With r2SCAN+rVV10, we obtain for ZrCl4 adsorbed on a full inhibitor layer of butanethiol (bound by BuSH → C4H9* + S* + ½ H2; 2.7 per nm²) on bare W(110) (1.48 nm² cell) a shortest Cl–W distance between the molecule and the surface (Cl in the molecule, W in the surface) of 2.55 Å, a nearest-neighbor distance from the molecule's Zr to inhibitor S of 2.69 Å, a height of the precursor Zr atom above the topmost heavy atom of the undisturbed layer of -0.7 Å and a total Bader charge of the adsorbed molecule of -0.20 e.